an isolated pair of neutral Os and Hg atoms, lowest electronic state found by scalar-relativistic r2SCAN → HOMO energy at 1.6 Å -4.34 eV, HOMO energy at 1.8 Å -4.19 eV, HOMO energy at 2 Å -4.61 eV, HOMO energy at 2.2 Å -4.59 eV, HOMO energy at 2.4 Å -4.48 eV, HOMO energy at 2.6 Å -4.41 eV